Q: What does PET-OMat-S (machine-learned potential) give for BaZrP2 (R-3m)?
A: The lowest optical-branch frequency at the BZ center (negative for an imaginary mode) is 93.82 1/cm.

Q: What does r2SCAN meta-GGA give for Cu2CdSiSeTe3 (Cm)?
A: The volume per atom is 26.5 Å³ per atom.

Task: estimate the optB88-vdW result for CaRhPtO6 (P312).
Answer: volume per atom 12.9 Å³ per atom

Task: estimate the SG4 result for Nb2VRh (P4/mmm) (+3% biaxial strain in the (001) plane) (remark: without LO-TO splitting).
Answer: highest-frequency Γ mode without LO–TO splitting 268 1/cm

Task: estimate the DFT-LDA result for Sr2ZnTe2F2 (P-4m2) (+1.2% biaxial strain in the (100) plane).
Answer: volume per atom 23.0 Å³ per atom

Task: estimate the r2SCAN+SOC result for TaAgInSn (Pmmm).
Answer: formation energy from the elements 0.28 eV per atom

Q: What does r2SCAN meta-GGA give for LaAlSeS (Pm) (+1.6% biaxial strain in the (001) plane)?
A: The volume per atom is 24.4 Å³ per atom.

Q: What does r2SCAN+rVV10 give for ZnAsS (Pmn2_1)?
A: The formation energy from the elements is -0.29 eV per atom.

Q: What does N12 give for Cu2Te2S (C2/m)?
A: The volume per atom is 22.0 Å³ per atom.

Q: What does r2SCAN meta-GGA give for RhCu3 (Pmm2)?
A: The volume per atom is 12.2 Å³ per atom.

Q: What does DFT (PBEsol) give for Zr3Cu4Si2 (P-62m) (remark: doubtful)?
A: The ab-plane electron-phonon resistivity at 300 K is 84.68 μΩ cm, the phonon-limited resistivity along the c axis at 300 K is 72.70 μΩ cm, the total EPC strength λ is 0.309 and the mean free path le of conduction electrons at 300 K is 4.873 nm.

Task: estimate the DFT (PBEsol) result for AuHg2GaTe4 (I-42m).
Answer: C44 23.46 GPa, Hill-averaged Poisson ratio 0.343, longitudinal wave velocity of the polycrystalline aggregate 3.029 km s⁻¹, aggregate shear-wave velocity VS 1.480 km s⁻¹ and θD from elastic constants 156.0 K